First-principles data

[r2SCAN-L] Sn2ZrF8 (space group C2/m) (remark: doubtful): m_e* = 1.19 m₀
[r2SCAN+rVV10] Hf2Zr3S7Se3 (space group Cm, monoclinic), ultrathin sheet, 2L (remark: doubtful): m_e* = 0.50 m₀
[HISS] YPSe4 (space group P-1, triclinic): m_e* = 0.64 m₀
[r2SCAN meta-GGA] Ga2TeSe2 (space group P1, triclinic) (remark: doubtful): m_e* = 0.18 m₀
[r2SCAN+D3(BJ)] PdSe6I2 (space group P-1, triclinic), ultrathin sheet, 3L: m_e* = 2.39 m₀
[HSE03] Ca2TeCl2 (space group P-3m1, trigonal): m_e* = 0.50 m₀
[r2SCAN+rVV10] CrGe2F6 (space group P-1, triclinic), ultrathin sheet, layer count 1 (remark: doubtful): m_e* = 4.89 m₀
[r2SCAN meta-GGA] Cs2AgAs (space group Cmcm) (remark: doubtful): m_e* = 0.41 m₀
[DFT (PBEsol)] KAlS2 (space group C2/c, monoclinic): m_e* = 0.33 m₀
[r2SCAN meta-GGA] Fr3KBr2Cl2 (space group Cmmm, orthorhombic): m_e* = 0.37 m₀
[HSE06+D3] GaSF (space group P3m1): m_e* = 0.27 m₀
[optB88-vdW] TlHClBr (space group Cm, monoclinic): m_e* = 0.55 m₀
[DFT-LDA] PbCdHg2Se4 (space group I-42m, tetragonal): m_e* = 0.21 m₀
[DFT (PBEsol)] Mg3CdZn2Te3S3 (space group Pm, monoclinic): m_e* = 0.15 m₀
[TASK] BaMnWO6 (space group P312, trigonal) (remark: doubtful): m_e* = 2.73 m₀
[rev-vdW-DF2] ordered As2Te1.5S1.5 (space group Cm, monoclinic) (remark: doubtful): m_e* = 0.21 m₀